Simulation summary

| compound | functional | remark | E_seg relative to the same defect in bulk NiSi (negative = bound) [eV] |
|---|---|---|---|
| diffusion of the Ni vacancy along the (110) twin boundary in MnP-type NiSi | PBEsol | not checked against measurements | -0.38 |